Formula	System	Theory	Remark	Result
V_O+F near the SiO$_{2}$/relaxed Si$_{0.5}$Ge$_{0.5}$(001) interface	0.0 Å into the a-SiO$_{2}$ from interface 1	DFT (r2SCAN)	one site in one model; its depth differs with its charge; not checked against measurements	E$_{b}$(F) at constant q = 0 (vs. free F atom, E$_{b}$ > 0 means bound) 3.92 eV; E$_{b}$(F) at constant q = -1 (vs. free F atom, E$_{b}$ > 0 means bound) 6.71 eV; E$_{bind}$(F) (isolated-atom reference, exothermic positive, E$_{F}$ at midgap of Si$_{0.5}$Ge$_{0.5}$) 3.92 eV; energy gain on capture of a neutral F atom from vacuum (Fermi level at the Si$_{0.5}$Ge$_{0.5}$ conduction-band minimum, positive if exothermic) 4.21 eV
Al diffusion along the Σ11 (113)[1-10] symmetric tilt grain boundary in bcc Mo	-	DFT (r2SCAN)	this method missed its lab check	migration energy of the Al–vacancy pair on Mo sites along [1$\bar{1}$0] 1.78 eV; migration energy of the Al–vacancy pair on Mo sites along [33$\bar{2}$] 2.04 eV; Al interstitial/interstitialcy migration energy, [1$\bar{1}$0] direction 0.96 eV; Al interstitial/interstitialcy migration energy, [33$\bar{2}$] direction 2.04 eV